First-principles data

When Pb2CoTeO6 (R-3) (uniaxial strain ∥ [0001]: +3.6%) is calculated with HSE, the net spin moment is 0.30 μB/atom. When Nb4Mn3Fe (Pmmm) (+0.8% equibiaxial strain in (010)) is calculated with GGA-PBEsol, the cell parameter a is 3.056 angstrom, the lattice parameter b is 4.241 angstrom, the lattice parameter c is 8.601 angstrom, the crystallographic density Dx is 8.823 g/cm3, the mean nearest-neighbour distance is 2.614 angstrom and the shortest center-to-vertex distance in the Mn coordination polyhedron is 2.614 angstrom. We ran GGA-PBEsol on Fe2AlS2 (I4/mmm) and found that its electronic density of states near the Fermi level (within about 0.2 eV) is 0.297 states/eV per atom. When U2Ir2In (P4/mbm) is calculated with GGA-PBEsol, the electronic density of states near the Fermi level (within about 0.2 eV) is 1.956 states/eV per atom, the electron spin polarization in an energy window around EF is 40.19 % and the largest on-site spin moment is 0.445 μ_B. We ran PET-OMAD-S (machine-learned potential) on Cu3In2Sb (Amm2) and found that its ΔHf is 0.14 eV per atom. When TiSb3P (Pm) (+3% uniaxial strain along [010]) is calculated with PBEsol+DMFT, the highest long-lived on-site d-electron moment in the paramagnetic (PM) phase is 0.337 μ_B, the largest instantaneous d-electron local moment is 1.672 μ_B and the quasiparticle mass enhancement 1/Z is 1.216. When C44H34N2S6 (P-1) is calculated with LDA, the ΔHf is -0.07 eV per atom. We ran r²SCAN on ordered Cd0.75Hg0.25Se (R3m) and found that its K0 is 51 GPa. When C3H9ISn (P21/m) is calculated with rVV10, the cell parameter a is 6.638 angstrom, the lattice parameter b is 8.163 angstrom, the lattice parameter c is 6.822 angstrom, the crystallographic density Dx is 2.614 g/cm3, the mean nearest-neighbour distance is 1.297 angstrom and the ∠(a, c) of the conventional cell is 92.31 deg. We ran r²SCAN-L on NiZn7 (Fm-3m) (-3.6% (111) biaxial strain, out-of-plane dimension fixed) and found that its electronic density of states near the Fermi level (within about 0.2 eV) is 0.246 states/eV per atom. When BaIrPtO6 (P312) is calculated with optB88-vdW, the computed band gap is 0.00 eV. We ran HSE on V6MnCo (Cmmm) (+0.75% equibiaxial strain in (010)) and found that its computed band gap is 0.00 eV. We ran SevenNet-0 (machine-learned potential) on CuAgAl2Te4 (P1) and found that its cell volume per atom is 29.9 Å³ per atom. When Zr6RuRh (I4/mmm) (-3.6% equibiaxial strain in (001)) is calculated with GGA-PBEsol, the cell volume per atom is 19.0 Å³ per atom. When Si3GeC6 (Cm) (-1.2% uniaxial strain along [100]) is calculated with SevenNet-0 (machine-learned potential), the E_strain is 1.340 meV per atom and the σ (uniaxial, tension positive) is -3.709 GPa. We ran r²SCAN+D3(BJ) on C10H14O4Pt (P-1) (-1.6% equibiaxial strain in (001)) (remark: doubtful) and found that its hole eff. mass (directional harmonic avg.) is 2.015 m₀.